First-principles data

crystal & symmetry & case & functional & remark & result \\
\hline
Ga3 O6 Y1 & No. 146 & -3% biaxial strain parallel to (0001), zero out-of-plane strain & PBEsol & doubtful: it includes the strain energy of another functional's geometry & E_strain 3.999 meV/atom \\
Hf2 Se4 Te2 Ti1 & No. 156 & (0001) in-plane biaxial strain of +0.8% & r²SCAN+D3(BJ) & - & E_strain 1.232 meV/atom; average in-plane normal stress (+ tensile, − compressive) 1.012 GPa \\
ZrHf3O8 & Cmmm & +5.4% shear strain between [001] and [100] & MACE-MPA-0 (machine-learned potential) & - & E_strain 12.33 meV/atom; τ 5.666 GPa \\
Cl6 Cs2 Li1 Lu1 & No. 166 & uniaxial strain ∥ [11-20]: +2.4% & CHGNet 0.3.0+D3(BJ) (machine-learned potential) & - & E_strain 1.130 meV/atom; uniaxial stress (tension positive) 0.521 GPa \\